DFT results

[PBEsol] SnRbCl3(010) slab (Amm2), 7.6 Å film (remark: doubtful: the cells may differ in a second way, such as a distortion that only some of them made, so their differences needn't come from the stated change): calculated E_gap = 2.81 eV